Crystal	Symmetry	Case	Method	Remark	Result
hexagonal Mo<sub>2</sub>GaB (11-20) surface	P6<sub>3</sub>/mmc, hexagonal	7.7 Å thick layer	vdW-DF3-opt2	-	density of states within about 0.2 eV of the Fermi level 0.690 states/eV per atom
trigonal MnFe<sub>5</sub>Ge<sub>3</sub>	P-31m, trigonal	Co atom occupying a Mn lattice site (Co<sub>Mn</sub>) (8-fold site), 1/4 substitution	DFT (PBEsol)	doubtful	substitution energy -0.2 eV
orthorhombic FePd<sub>5</sub>	Cmmm, orthorhombic	-	DFT (PBEsol)	-	lowest optical phonon at the zone centre (negative if imaginary) 127.8 cm⁻¹
monoclinic Pb<sub>5</sub>SnSeS<sub>5</sub>	Pm, monoclinic	-	r2SCAN meta-GGA	doubtful	mean electron mass 0.23 electron masses
orthorhombic TaTi<sub>2</sub>Fe<sub>3</sub>As<sub>3</sub>	Amm2, orthorhombic	-	HSE06 hybrid DFT	-	density of states within about 0.4 eV of the Fermi level 0.327 states/eV per atom; energy of mixing from TiFeAs and TaFeAs in the P-62m structure 67.88 meV/atom
orthorhombic BaCa<sub>2</sub>MgSe<sub>4</sub>	Cmcm, orthorhombic	Cl atom occupying a Se lattice site (Cl<sub>Se</sub>) (next to 4 Ca), 1/16 substitution	r2SCAN meta-GGA	-	substitution energy 0.4 eV
rhombohedral ordered MgSe<sub>0.5</sub>Te<sub>0.5</sub> (11-20) surface	R-3m, rhombohedral	10.0 Å thick layer	CHGNet 0.3.0 (machine-learned potential)	-	surface energy 0.3 J/m²
orthorhombic ordered Sn<sub>0.375</sub>Si<sub>0.625</sub>	Pmm2, orthorhombic	neutral F in an interstitial position (F<sub>i</sub>), Si-rich environment, 32 atoms per supercell	HSE06 hybrid DFT	doubtful: it includes the strain energy of another functional's geometry	defect formation energy -1.9 eV
orthorhombic Y<sub>2</sub>PdCuAl<sub>4</sub>	Amm2, orthorhombic	-	HSE06 hybrid DFT	-	calculated band gap 0.0 eV
hexagonal ScTiSnN (10-10) surface	P6<sub>3</sub>mc, hexagonal	13.7 Å thick layer	r2SCAN+SOC	-	density of states within about 0.2 eV of the Fermi level 0.572 states/eV per atom
orthorhombic Sc<sub>3</sub>SiSe<sub>2</sub>	Immm, orthorhombic	-	HSE06 hybrid DFT	-	density of states within about 0.2 eV of the Fermi level 0.268 states/eV per atom
CaLaCo4As4	P4/mmm	-	PET-OMat-S (machine-learned potential)	-	volume 17 Å³ per atom
hexagonal Nb<sub>2</sub>Co<sub>3</sub>Ge	P6<sub>3</sub>/mmc, hexagonal	-	r2SCAN meta-GGA	-	volume 13 Å³ per atom
TaNb9	P4/mmm	(101) surface, 9.6 Å film	AM05	-	work function 3.1 eV
tetragonal Rb<sub>2</sub>CrH<sub>5</sub>	P4/mmm, tetragonal	Co atom occupying a Cr lattice site (Co<sub>Cr</sub>), 1/4 substitution	DFT-LDA	not the ground state	net spin moment of the cell 9 μB; largest spin moment on one atom 3.203 μB
ScIn2Te4	Imma	-	PET-MAD-S 1.6 (machine-learned potential)	-	energy of formation -0.8 eV per atom